DFT results

Compound & Symmetry & System & Method & Remark & Substitution energy [eV] \\
\hline
Ti₃SnO₇ & No. 11 & Bi_Sn, on 1 of 4 sublattice sites & DFT-LDA & doubtful: it includes the strain energy of another functional's geometry & 0.96 \\
GeSe₂ & No. 12 & Bi_Se, on 1 of 24 sublattice sites & rVV10 & - & 0.84 \\
Ca4SeTe3 & Cmmm & As substituting for Se, 1 in 4 & r2SCAN meta-GGA & - & 2.92 \\
TiBaO₃ & No. 20 & Hf_Ba (site 1 of 2), on 1 of 6 sublattice sites & GGA-PBEsol & - & 2.07 \\
Ag₃NO₃Se & No. 161 & Pt_Ag, on 1 of 12 sublattice sites & r2SCAN+D3(BJ)-ATM+SOC & doubtful: it includes the strain energy of another functional's geometry & 1.53 \\
YAg5 & F-43m & Zn substituting for Ag (6-fold site), 1 in 20 & r2SCAN meta-GGA & - & -0.40 \\
PtMnSe₄ & No. 12 & Cr_Mn, on 1 of 6 sublattice sites & PET-OMat-S (machine-learned potential) & not the ground state; doubtful: it includes the strain energy of another functional's geometry & -0.05 \\
Sn3GeSi6 & Cm & Pb substituting for Sn (site 1 of 3), 1 in 9 & DFT-LDA & - & 0.68 \\
Hg₃Y & No. 194 & Ag_Hg, on 1 of 18 sublattice sites & HSE06 hybrid DFT & - & 0.20 \\
Ti4Fe3Ni & Pmmm & Ta substituting for Ti (next to 8 Fe), 1 in 16 & r2SCAN+SOC & doubtful: it includes the strain energy of another functional's geometry & 0.54 \\
CsCl-type AlPd & - & Zr_Pd, on 1 of 16 sublattice sites & HSE06 hybrid DFT & doubtful & 2.46 \\
GaIn₅P₅As & No. 156 & Sb_P (site 4 of 5), on 1 of 20 sublattice sites & MACE-MPA-0 (machine-learned potential) & - & 0.61 \\
GaV₃O₈ & No. 1 & Se_O (site 6 of 8), on 1 of 24 sublattice sites & GGA-PBEsol & - & 4.84 \\
CaGe2O5 & P-1 & W substituting for Ge (site 2 of 3), 1 in 12 & HSE06 hybrid DFT & - & 0.09 \\
Al₃Pt₂ & No. 164 & Co_Al (6-fold site), on 1 of 18 sublattice sites & HSE06 hybrid DFT & - & 1.46 \\
KLiCu2Br4 & I222 & Na substituting for Li, 1 in 4 & r2SCAN meta-GGA & - & 0.11 \\
BiGaIn₆ & No. 123 & Si_In (next to 4 Ga and 8 In), on 1 of 24 sublattice sites & HSE06 hybrid DFT & doubtful: this method may have relaxed the cell to another structure than the given one & 0.98 \\
Ti2C & I41/amd & Cu substituting for Ti, 1 in 16 & optB88-vdW & doubtful: it includes the strain energy of another functional's geometry & 2.71 \\
SnMg₂SrSi & No. 107 & Ga_Sn, on 1 of 5 sublattice sites & MACE-MPA-0 (machine-learned potential) & - & 0.14 \\
ZrGe₂O₆ & No. 15 & Sn_Zr, on 1 of 4 sublattice sites & PET-OMat-S (machine-learned potential) & - & 5.81 \\
TaZr₂Ba₃O₉ & No. 164 & F_O (next to 2 Zr), on 1 of 18 sublattice sites & r2SCAN+rVV10 & - & 1.03 \\
Ruddlesden-Popper Ba2ZrO4 & I4/mmm & Ti substituting for Zr, 1 in 5 & MS0 & doubtful: it includes the strain energy of another functional's geometry & 0.76 \\
Ti₃SiO & No. 63 & Ge_Si, on 1 of 6 sublattice sites & r2SCAN+rVV10 & - & 0.25 \\
InPdRhY & No. 216 & Au_Rh, on 1 of 8 sublattice sites & GGA-PBEsol & - & -0.03 \\